Calculations on a C atom (bonded to O and Mo; one of 5 alike) of intact adsorbed Mo(CO)6 on bare GaN (10-10) substrate (coverage 1.01 per nm²) with r2SCAN+rVV10 yield a d(C–O) of 1.17 Å, a d(C–Mo) of 2.00 Å and a height along the surface normal, measured from the adsorbate-free slab's topmost heavy atom of 2.2 Å.

With DFT-r2SCAN, we obtain for C at the O position next to the O vacancy in ZrHfO4 (Pc) (polar orthorhombic phase, Hf and Zr in alternate (001) planes, charge +3, at a 3-fold site of O, C1 symmetry) a C-O bond distance at the defect site of 1.406 Å and a total spin moment m_spin of 1 Bohr magnetons.

Calculations on C at the O position next to Y at the Zr position in monoclinic ZrO2 (charge 0, at a 3-fold site of O, C1 symmetry) with HSE06 at r2SCAN's lattice yield a C-O bond distance at the defect site of 1.435 Å.

With r2SCAN+rVV10, we obtain for a C atom (bonded to O, and to Ga of the surface) of intact adsorbed CO on bare In0.5Ga0.5As (110) substrate (coverage 0.69 per nm²) (remark: the alloy is an ordered stand-in) a d(C–O) of 1.13 Å, a C–Ga(surf) bond length of 2.19 Å and a height along the surface normal, measured from the adsorbate-free slab's topmost heavy atom of 1.1 Å.